Calculated properties

At the r2SCAN+rVV10 level, the band of the rock of CH3 bonded to C (mixed with the rock of CH3 bonded to N; rock of CH2 bonded to C and N; the higher in wavenumber of 2 such; one mode per cell) at the reacting site after the step Hf(NEtMe)4 → Hf(NEtMe)3* + NEtMe* on pristine Si(100) in the p(2×2) asymmetric-dimer structure (cell area 1.2 nm²) (remark: not checked against measurements; the product may have lower forms) shows an infrared intensity per cell for polarization perpendicular to the surface of 1.8 km/mol.
According to PBEsol, a 4-atom Re cluster on bare distorted cubic TaN(100) (no chemical reaction with the support) (remark: the same calculation in r2SCAN+rVV10 missed its lab check; rests on an intact structure that is metastable against reacting with the surface; a soft, vacancy-free slab, unlike the real crystal) has an energy of the heaped or upright form relative to the flat-lying form of 0.93 eV.
At the HSE06 on r2SCAN geometries level, an O atom (bonded to 2 In, 1 Ga and 1 Zn; 4.00 Å from the defect) at interstitial H (charge -1; as a hydroxyl; nearest metals Ga at 2.4 Å, Ga at 2.7 Å, Ga at 2.7 Å, Zn at 2.7 Å and Zn at 2.7 Å) in amorphous indium gallium zinc oxide with an atomic ratio of In:Ga:Zn = 1:3:2 (remark: such values missed their lab check; a learned potential made the glass; metals trap two of the electrons, and in HSE06 such forms are almost never as stable as charge +1; includes a lasting rearrangement of the glass) shows a ¹⁷O quadrupolar coupling constant C_Q of -2.78 MHz.
According to B2GP-PLYP-D3(BJ)//ωB97X-D3(BJ), gaseous Pt(OH)(acac) (name: (acetylacetonato)(hydroxo)platinum) (remark: not checked against measurements) has a vertical ionization potential of 8.29 eV, an adiabatic IP of 7.79 eV, a VEA of 1.10 eV and an adiabatic electron affinity of 1.61 eV.
According to r2SCAN on r2SCAN+rVV10 geometries, the reaction Si-O + HCl → Si-Cl + H-O of one molecule with one Si-O bond in non-crystalline Al2SiO5 (bond with min. ETS among those tested) (remark: barely checked against measurements; a learned potential made the glass; probably about 0.2 eV too low, to judge by coupled cluster on molecules; the search is unsure in glasses with a metal; the molecule may have easier ways to react; the attacked bond doesn't fully break) has an activation barrier ΔE‡ referenced to the molecule's most stable precursor state at the bond of 0.61 eV.
At the r2SCAN level, interstitial F paired with Mn substituting for Cu in tetragonal CuAl2 (space group I4/mcm) (θ phase, supercell of 96 sites, pair separation 4.59 Å, no common host neighbour, F coordinated by 2 Al) shows a change in relaxation volume upon pair formation of 0.1 Å³, a maximum displacement d_max of the host atoms of 0.44 Å, a d_min(Mn-Cu) of 2.41 Å, a Mn off-site displacement of 0.02 Å and a d_min(F-Al) of 1.77 Å.
At the RPBE on r2SCAN geometries level, Re diffusing by the vacancy mechanism in orthorhombic MoN (space group Pnma) (on the Mo site, paired with a V_Mo, axes b < c < a) (remark: not checked against measurements; the perfect host can distort, which makes this less sure) shows a binding energy of the solute–vacancy pair (positive values mean binding) of 0.23 eV.
According to rev-vdW-DF2, the reaction Mo(CH2CHCH2)Cp(CO)2* → Mo(CH2CCH2)Cp(CO)2* + H* on Mo(321) precovered with 1.8 (Cp) per nm² (surface cell area 1.67 nm²) (remark: this method missed its lab check on clean surfaces' barriers) has an apparent activation energy relative to the gas-phase reactant of -3.96 eV.
At the r2SCAN level, Se_O in tetragonal Zn2SnO4 (space group P4_122) (at the 8d position surrounded by 3 Zn and 1 Sn atoms at 2.04 Å on average) shows a net atomic charge of Se from Bader analysis, defect charge state +4 of 0.95 e, a net atomic charge of Se from Bader analysis, defect charge state +2 of -0.01 e, a net atomic charge of Se from Bader analysis, defect charge state +1 of -0.50 e and a net atomic charge of Se from Bader analysis, defect charge state 0 of -0.84 e.
According to optB88-vdW//rev-vdW-DF2, CHCCH* on Ir(100) (remark: the same calculation in rev-vdW-DF2 missed its lab check) has a formation energy relative to CH4(g) and H2(g) of 2.74 eV.
According to PBEsol + dilute-defect thermodynamics with r2SCAN vibrations, Ni_i in orthorhombic Ni2Si (space group Pnma) (Ni-Ni dumbbell on the Ni site, approximately along ⟨010⟩) (remark: not checked against measurements) has a log10 of the equilibrium defect concentration per lattice site at 400 °C in the stoichiometric crystal of -23.1, a log10 of the equilibrium defect concentration per lattice site at 400 °C with 0.2 at.% excess Ni of -21.5 and a log10 of the equilibrium defect concentration per lattice site at 400 °C with 0.2 at.% excess Si of -27.5.
At the r2SCAN level, an O atom (bonded to 4 In; 3.50 Å from the defect) at interstitial H (charge +1; as a hydroxyl; nearest metals Zn at 2.5 Å, In at 2.6 Å, In at 2.6 Å, Zn at 2.7 Å and In at 2.8 Å) in amorphous In-Zn-O with In:Zn = 2:1 (remark: such values missed their lab check; a learned potential made the glass; the sign means little, as η is near 1) shows a ¹⁷O quadrupolar coupling constant C_Q of -1.56 MHz and a quadrupole asymmetry parameter η of 0.90.
According to DD-r2SCAN, the (V_Al + Ca_Al) complex in AlN (total magnetic moment 2 μB for q = -2 and 1 μB for q = -3, metastable configuration at q = -2) (remark: the pair isn't bound at some charges; such values missed their lab check) has an emission linewidth at 0 K for electron capture by the -2 charge state of 0.57 eV.
According to HSE06, the (P_In + N_P) complex in InP (charge +1, spin 1/2, about C3v symmetry, nucleus: In with 4 P at 2.55 to 2.56 Å, 4.43 Å from the atom with the most spin, mean of 3 alike) (remark: this charge is never the stable one; the isotropic part lacks core polarization) has an A_iso(¹¹⁵In) of -7.48 MHz and a ¹¹⁵In dipolar hyperfine coupling T (A∥ = A_iso + 2T) of -0.28 MHz.
According to r2SCAN, the (H_i + Ge_La) complex in A-La2O3 (charge +2, C1 symmetry, further mode above the host's phonon bands: the highest of 4, largest on an O with 1 Ge, 3 La and 3 O as neighbours) has a harmonic vibrational frequency of 729 cm⁻¹.
At the r2SCAN level, an In atom (bonded to 5 O at 2.02 to 2.20 Å) in amorphous In-Ga-Zn oxide (In:Ga:Zn = 2:3:1) (defect-free, quenched sample 4) (remark: such values missed their lab check, which had only other elements; a learned potential made the glass; the sign means little, as η is near 1) shows a ¹¹⁵In C_Q of -177 MHz and a quadrupole asymmetry parameter η of 0.99.
According to PBEsol, an atomic Br adsorbate on the (0001)-oriented surface of hexagonal Ru (space group P6_3/mmc) (unreconstructed, with the B step (close-packed, with a triangular microfacet), on the vicinal (01-19) surface with terraces 10.5 Å wide on average, between A and B steps in turn, one Br per 8.1 Å of step, with Br at the step, bonded to 2 Ru of the step's edge, 1 Ru of the step's foot and 2 Ru of the terrace) has a height relative to the unrelaxed step edge of 0.21 Å, a signed horizontal distance from the ideal, unrelaxed step edge (downhill positive) of 2.13 Å and a d_min(Br-Ru) of 2.66 Å.
According to RPBE//rev-vdW-DF2, the dissociation of adsorbed RhCl(CO)2 into adsorbed Rh(CO)2 and adsorbed Cl on the Si-terminated (011) surface of MnP-type RhSi (b < a < c setting) precovered with 12.6 H per nm² (surface cell area 1.58 nm²) (remark: the layer rearranges into a higher form than its reference, and a lower one may exist) has an apparent activation energy relative to the gas-phase reactant of -0.37 eV and a transition-state energy relative to that on the clean surface, both referenced to the gas phase of 1.58 eV.
According to rev-vdW-DF2//r2SCAN+rVV10, initially clean NiSi(010) (Pnma setting, b the shortest axis) after adsorption of 14.2 Br/nm² (1.13 nm² surface cell) (remark: a rebuilt layer, which a real surface needn't reach; the starting surface has a lower form) has a work function (WF) of 4.76 eV and a ΔΦ relative to the unmodified surface of -0.11 eV.
At the r2SCAN+rVV10 level, a loss peak (mostly the O-H stretch of weakly hydrogen-bonded OH bonded to Si) in the infrared difference spectrum (after less before, reacting groups only, field normal to the surface, 20 cm-1 line width) of the step In-O-H* + HfCl4 → In-O-HfCl3* + HCl (earlier: InMe3 binds at O-H and loses Me as CH4, then H2O replaces the grafted group's Me with OH, releasing CH4 (twice)) on (101) surface of α-cristobalite SiO2 with 4.9 Q³ silanols/nm² (cell area 1.6 nm²) (remark: not checked against measurements; the product may have lower forms) shows a per-cell reduction in infrared intensity IIR, from peak height as a single-line equivalent of 16 km/mol.
At the r2SCAN+rVV10 level, zinc blende GaN with Ca on 25% of the cation sites and Nb on 12.5% of the cation sites (stress-free, one quasi-random Ga30Ca12Nb6N48 cell) (remark: the same calculation in HSE06 missed its lab check) shows a calculated band-gap energy (counting any defect levels) of 1.4 eV.
At the HSE06+rVV10 on r2SCAN+rVV10 geometries level, one Ga atom on a substrate-free InSe single layer with an isolated Se vacancy in the uppermost Se plane (where the adatom comes to rest from above, 2D periodic sheet model with 63 atoms) shows a HOMO energy relative to the vacuum level on the atom's side of -4.90 eV and a bottom empty electronic level, measured from the vacuum level on the side where the atom sits of -4.23 eV.
According to G0W0@ωB97X-D3(BJ)//ωB97X-D3(BJ), gaseous As(NEt2)2(OH) (name: bis(diethylamino)(hydroxy)arsine) has a binding energy of occupied level 19, counted from the highest, with levels of like energy grouped of 18.1 eV and a binding energy of occupied level 20, counted from the highest, with levels of like energy grouped of 18.9 eV.
At the HSE06 ΔSCF on r2SCAN+rVV10 geometries level, an N atom (in C6H4N3; bonded to N and C) of reacted benzotriazole (split into C6H4N3 (on Hf) and H (on O)) on bare monoclinic HfO2(-111) (coverage 0.76 per nm²) (remark: not checked against measurements; other products may be lower) shows a core-level N 1s binding-energy shift (relative to N bonded to N and C in gaseous benzotriazole) of -1.01 eV.